Task: estimate the r2SCAN+U result for CsNiO2 in P-1, no. 2.
Answer: K_0 51 GPa

Task: estimate the DFT (r2SCAN) result for NaSr6Mg23 in Fm-3m, no. 225.
Answer: K_0 29 GPa

Q: What does r2SCAN+U give for BaCu6O4 in P21/c?
A: The K_0 is 73 GPa.

Task: estimate the DFT-PBEsol result for ScTiRu2 in Fm-3m, no. 225.
Answer: K_0 196 GPa

Q: What does DFT (r2SCAN) give for Mg3Hf2N4 in R-3m, no. 166?
A: The K_0 is 149 GPa.

Q: What does r2SCAN+rVV10 give for CsIn2SbAs in Pmmn?
A: The K_0 is 23 GPa.

Task: estimate the DFT (r2SCAN) result for NH4Na2Tl3Be2InAlF14 in P1, no. 1.
Answer: K_0 32 GPa

Task: estimate the DFT (r2SCAN) result for Ba2InUS6 in P21/c.
Answer: K_0 65 GPa

Q: What does DFT (r2SCAN) give for V13O16 in I-43m, no. 217?
A: The K_0 is 178 GPa.

Task: estimate the DFT (r2SCAN) result for Be2NiO3 in P-4m2, no. 115.
Answer: K_0 222 GPa

Q: What does DFT (r2SCAN) give for rock-salt thorium monoselenide?
A: The K_0 is 107 GPa.
Experimentally, it has a bulk modulus of 125 GPa.

Task: estimate the r2SCAN+U result for ZnBeFe2Si2O8 in R3.
Answer: K_0 135 GPa